PBEsol gives Nb3CuFe2 [P4/mmm, tetragonal] (remark: doubtful: it relaxed to a cell whose proportions differ from the given one's by over 8%) a total magnetic moment per atom of 0.3 μ_B/atom.